First-principles data

formula, space group, system, theory, remark, result
intermetallic W3Co2Rh, "P-1, #2", -, MACE-MPA-0 (machine-learned potential), -, mean atomic volume 13.6 Å³ per atom
thorium disulphide, "Fm-3m, #225", "(311) surface plane, 11.9 Å thick film", HSE06 hybrid DFT, -, electron affinity χ 2.98 eV
α-dimagnesium tricarbide, -, "Br substituting for Mg, substituted fraction x = 1/16", HSE06 hybrid DFT, doubtful: it includes the strain energy of another functional's geometry, substitution energy E_sub 4.24 eV
Pt2 Se5 Te1 Zr1, "Cm, #8", "2D form, thickness of 3 layers", DFT-LDA, doubtful, electron affinity χ 4.73 eV